| Formula | Symmetry | Case | Functional | Distance from B to its farthest first-shell neighbor [Å] | Dilatation ΔV/V [%] |
|---|---|---|---|---|---|
| orthorhombic magnesium platinum boride (Mg$_{2}$Pt$_{4}$B) | Cmmm | under 6 GPa pressure | r2SCAN meta-GGA | 2.080 | -3.160 |